DFT results

DFT-HSE06 run on Ra2Mn3Sb2O2 (I4/mmm) finished: calculated band gap = 0.77 eV
DFT-r2SCAN run on HfV3In2C2 (P3m1) finished: calculated band gap = 0.00 eV
DFT-r2SCAN run on Hf2TaFe5B2 (P4/mbm) finished: calculated band gap = 0.00 eV
DFT-HSE06 run on EuAsO2Cl (P21/m) finished: calculated band gap = 2.40 eV
DFT-HSE06 run on Cu3Ti(PO4)4 (Pm) finished: calculated band gap = 1.49 eV
DFT-HSE06 run on KTl3Mo2O8 (P-3m1) finished: calculated band gap = 4.36 eV
r²SCAN+U run on Ca3Mg2V3O12 (I4_1/acd) finished: calculated band gap = 0.60 eV
DFT-r2SCAN run on WPd9Cu2 (P4/mmm) finished: calculated band gap = 0.00 eV
DFT-r2SCAN run on Fr2GdF6 (P-62m) finished: calculated band gap = 0.00 eV
DFT-r2SCAN run on Ag2InTeSe4 (I-4m2) finished: calculated band gap = 0.00 eV
DFT-HSE06 run on C13H13ClN2O (P-1) finished: calculated band gap = 2.64 eV
DFT-HSE06 run on Ni3PdTe8 (C2/m) finished: calculated band gap = 0.00 eV
DFT-HSE06 run on Ca2AcSbO6 (Pc) finished: calculated band gap = 5.51 eV
DFT-HSE06 run on LiAgHfCl6 (P-31c) finished: calculated band gap = 4.26 eV
DFT-r2SCAN run on Ca2AlTaO6 (C2/m) finished: calculated band gap = 4.45 eV
DFT-HSE06 run on C14H26N2O8 (C2) finished: calculated band gap = 4.55 eV
DFT-HSE06 run on Na2NdYSe4 (P2/m) (remark: 4f levels left out) finished: calculated band gap = 2.56 eV
DFT-HSE06 run on BaFe4P12 (Im-3) finished: calculated band gap = 0.00 eV
DFT-HSE06 run on Hf3O3N2 (Cm) finished: calculated band gap = 4.43 eV
DFT-HSE06 run on C15H11Cl2NOS (P-1) finished: calculated band gap = 4.38 eV
DFT-HSE06 run on NbP2Se8 (P-4n2) finished: calculated band gap = 1.73 eV
DFT-HSE06 run on V2WSe4S2 (P3m1) finished: calculated band gap = 0.74 eV
r²SCAN+U run on EuCu(CO3)2 (C2/c) finished: calculated band gap = 0.00 eV
DFT-r2SCAN run on NaZrVO5 (C2/c) finished: calculated band gap = 2.88 eV